{"compound": "ZrAl3 (zirconium trialuminide)", "space_group": "No. 139", "system": "(100) facet, D023 structure, 16.0 Å slab, relaxed in the 1×1 cell, cut between atomic planes 2.00 Å apart, with Zr and Al outermost on both sides, for the Al atom 0.13 Å below the outermost atom", "method": "DFT-r2SCAN", "atomic displacement along the outward surface normal from the bulk-truncated position [Å]": 0.02, "in-plane displacement from the bulk position [Å]": 0.04, "Bader charge [e]": -0.12, "shortest Al-Zr interatomic distance [Å]": 2.866}
{"compound": "ZrS2 (zirconium disulfide)", "space_group": "No. 164", "system": "(10-10) facet, 1T polytype, 15.9 Å slab, relaxed in the 1×1 cell, cut between atomic planes 1.06 Å apart, with S outermost on both sides, for the S atom 2.24 Å below the outermost atom", "method": "r²SCAN+rVV10", "atomic displacement along the outward surface normal from the bulk-truncated position [Å]": 0.06, "in-plane displacement from the bulk position [Å]": 0.15, "Bader charge [e]": -1.11, "shortest S-Zr interatomic distance [Å]": 2.513}
{"compound": "Rh (rhodium)", "space_group": "No. 225", "system": "(211) facet, Rh atom 0.71 Å beneath the top atom of a relaxed 1×1 slab, 15.5 Å thick, cleaved across a 0.78 Å interlayer gap", "method": "DFT-r2SCAN", "remark": "r2SCAN probably overstates the clean faces' magnetism", "atomic displacement along the outward surface normal from the bulk-truncated position [Å]": -0.08, "in-plane displacement from the bulk position [Å]": 0.01, "Bader charge [e]": -0.01, "minimum Rh-Rh distance [Å]": 2.633}
{"compound": "Bi2O2Se (bismuth oxyselenide)", "space_group": "No. 139", "system": "(001) facet, anti-ThCr2Si2-type structure, 18.4 Å slab, relaxed in the 1×1 cell, a cut that shares one atomic plane's atoms between the two sides, with O outermost on both sides, for the Bi atom 0.51 Å below the outermost atom", "method": "DFT-r2SCAN", "remark": "the clean faces are a reconstruction, which may need heat to form; may depend on the slab's thickness", "atomic displacement along the outward surface normal from the bulk-truncated position [Å]": 0.28, "in-plane displacement from the bulk position [Å]": 1.96, "Bader charge [e]": 1.54, "shortest Bi-O interatomic distance [Å]": 2.191}
{"compound": "Pt3Ti(100) surface", "space_group": "No. 221", "system": "L1₂, slab thickness 15.7 Å, (1×1) cell, cleavage-plane spacing 1.96 Å, terminations Pt–Ti and Pt, Pt on the Pt–Ti face, 0.05 Å below the top atom", "method": "DFT-r2SCAN", "atomic displacement along the outward surface normal from the bulk-truncated position [Å]": -0.05, "in-plane displacement from the bulk position [Å]": 0.00, "Bader charge [e]": -1.02, "minimum Pt-Pt distance [Å]": 2.739}
{"compound": "CuBe(111) surface", "space_group": "No. 221", "system": "15.4 Å slab cleaved between layers 0.77 Å apart to expose Cu and Be on opposite faces, positions optimized in the 1×1 cell, copper lying 2.15 Å below the highest atom of the beryllium face", "method": "DFT-r2SCAN", "atomic displacement along the outward surface normal from the bulk-truncated position [Å]": -0.08, "in-plane displacement from the bulk position [Å]": 0.00, "Bader charge [e]": -1.26, "shortest Cu-Be interatomic distance [Å]": 2.151}
{"compound": "TiSi2", "space_group": "Cmcm", "system": "(001) surface, C49 structure, axes a < c < b, 17.8 Å slab, relaxed in the 1×1 cell, cut between atomic planes 1.78 Å apart, with Ti and Si outermost on both sides, for the Ti atom 1.87 Å below the outermost atom", "method": "DFT-r2SCAN", "atomic displacement along the outward surface normal from the bulk-truncated position [Å]": 0.02, "in-plane displacement from the bulk position [Å]": 0.03, "Bader charge [e]": 1.25, "shortest Ti-Si interatomic distance [Å]": 2.579}
{"compound": "LiTaO3 (lithium tantalate)", "space_group": "No. 161", "system": "(01-12) facet, LiNbO3-type, 18.7 Å thick slab, relaxed (1×1) surface cell, cleaved between atomic layers 1.03 Å apart, opposite faces Li- and O-terminated, topmost Li atom of the Li-terminated face", "method": "DFT-r2SCAN", "remark": "may depend on the slab's thickness", "atomic displacement along the outward surface normal from the bulk-truncated position [Å]": -0.08, "in-plane displacement from the bulk position [Å]": 0.40, "Bader charge [e]": 0.91, "shortest Li-O interatomic distance [Å]": 1.864}